Calculated properties

At the GGA-PBEsol level, bixbyite In2O3 (space group Ia-3) (-1.5% biaxial strain in the (111) plane) (remark: doubtful) shows an average high-frequency dielectric constant of 4.847 and an isotropically averaged refractive index n(λ → ∞) of 2.201. Experiment gives unstrained In2O3 (bixbyite, Ia-3) an electronic permittivity of 4.6. Experiment gives unstrained In2O3 (cubic, Tl2O3 type, Ia-3) a refractive index of 2.08 (at 589.3 nm).
At the r²SCAN level, Cs3AgMoWO8 (space group P3m1) (remark: without LO-TO splitting) shows a highest Γ-point phonon frequency of 936 cm-1.
According to MS0, TaNb3P2N2 (space group Cm) (remark: doubtful: it includes the strain energy of another functional's geometry) has a ΔH_f of -0.79 eV per atom.
According to r2SCAN+D4, NaLiSrSiO4 (space group I-4) (-3% isotropic strain within the (001) plane) has a volume per atom of 11.6 Å3/atom.